Computed values

Task: estimate the r²SCAN+D4 result for (POBr3)(P4O9) [R3m].
Answer: theoretical least direct gap 4.16 eV

Task: estimate the PBE result for monoclinic Hf2SnS5 [No. 12] (no spin).
Answer: theoretical least direct gap 0.54 eV